DFT results

## hexagonal RhPtCu6 [P-6m2]
LAK results
remark: doubtful: it includes the strain energy of another functional's geometry
formation energy: -0.1 eV/atom

## rutile TiO2 [P42/mnm]
DFT-PBEsol results
formation energy: -3.1 eV/atom
observed: formation enthalpy = -945 kJ/mol, or -3.26 eV/atom (rutile, 298 K)

## orthorhombic TiV [Cmmm]
DFT (LDA) results
remark: doubtful: it includes the strain energy of another functional's geometry
formation energy: 0.1 eV/atom

## LiHg5O3F5 [R3m]
SevenNet-0 (machine-learned potential) results
formation energy: -1.1 eV/atom